First-principles data

VO (vanadium monoxide) [P4/nmm, #129], neutral interstitial hydrogen, 32-atom host supercell, O-rich regime by DFT-r2SCAN (remark: doubtful: the cells may differ in a second way, such as a distortion that only some of them made, so their differences needn't come from the stated change) -> formation energy -0.1 eV
ordered Sc4.5Al1.5N [P-3m1, #164], neutral vacancy on the scandium sublattice (14-fold site), 28-atom cell, chemical potentials of the pure elements by DFT-r2SCAN -> formation energy 2.6 eV
KLi2Sb (potassium lithium antimonide) [R3m, #160], tin-for-antimony substitution, 1 out of 8 by DFT-PBEsol -> a-axis length 4.760 Å, unit-cell edge length c 18.27 Å, average of the 6 shortest interatomic distances from the doping site 2.808 Å, relative variation of the volume per atom 0.490 %
Cu9Sn2Sb (copper tin antimonide) [C2/m, #12] by DFT-r2SCAN -> near-Fermi-level density of states (DOS, window half-width ≈ 0.4 eV) 0.271 states/eV per atom
intermetallic YScSn [P4/nmm, #129], neutral vacancy on the scandium sublattice, cell size N_atoms = 24 by DFT-PBEsol -> near-Fermi-level density of states (DOS, window half-width ≈ 0.4 eV) 1.164 states/eV per atom
intermetallic Zr4CuGa [P4/mcc, #124] by DFT-r2SCAN (remark: doubtful: the average over energy may be far from the value at the Fermi level itself, and can even change the other way) -> near-Fermi-level density of states (DOS, window half-width ≈ 0.4 eV) 1.148 states/eV per atom
YZrBi [I4/mmm], Sb substituting for Bi, 1 in 10 by DFT-r2SCAN -> near-Fermi-level density of states (DOS, window half-width ≈ 0.4 eV) 0.923 states/eV per atom
RbDyO2 (rubidium dysprosium oxide) [R-3m, #166] by DFT-HSE06 -> near-Fermi-level density of states (DOS, window half-width ≈ 0.2 eV) 0.558 states/eV per atom, spin polarisation of the electronic states near the Fermi level -100 %, largest atomic spin magnetic moment 4.919 μ_B
LaNiO6At [P312, #149], zirconium-for-lanthanum substitution, 1 out of 6 by DFT-r2SCAN -> energy of substitution -0.2 eV
Ti3V3Pb2O (titanium vanadium lead oxide) [P1, #1] by DFT (LDA) -> near-Fermi-level density of states (DOS, window half-width ≈ 0.4 eV) 0.796 states/eV per atom
Si3C [P-6m2, #187], nitrogen-for-carbon substitution, 1 out of 8 by DFT (LDA) (remark: doubtful) -> near-Fermi-level density of states (DOS, window half-width ≈ 0.4 eV) 0.206 states/eV per atom
ScPdCuSn [F-43m], (110) surface, 6.8 Å film by DFT-r2SCAN -> near-Fermi-level density of states (DOS, window half-width ≈ 0.2 eV) 0.641 states/eV per atom
intermetallic Ba2Sr8Mg [C2/m, #12], (110) facet, 18.2 Å slab by r2SCAN+SOC (remark: doubtful: it includes the strain energy of another functional's geometry) -> surface energy σ 0.4 J/m²
AgFeI4 (silver iron iodide) [I-4, #82], selenium-for-iodine substitution, Se doping level: 5% by WC (remark: not the ground state; doubtful: the moment doesn't fit the electron count, so bands are partly filled on this k-mesh) -> net spin magnetisation per cell 23.77 μ_B, largest atomic spin magnetic moment 3.384 μ_B
ordered In0.4Al0.6P0.6As0.4 [Imm2, #44], tin-for-aluminum substitution (site 2 of 3), 1 out of 15 by DFT-HSE06 (remark: doubtful: it includes the strain energy of another functional's geometry) -> energy of substitution 2.4 eV
Al3B5P5As3 [P3m1, #156], selenium-for-phosphorus substitution (site 1 of 5), 1 out of 15 by PET-MAD-S 1.6+D3(BJ) (machine-learned potential) (remark: doubtful: the cells may differ in a second way, such as a distortion that only some of them made, so their differences needn't come from the stated change) -> energy of substitution 0.8 eV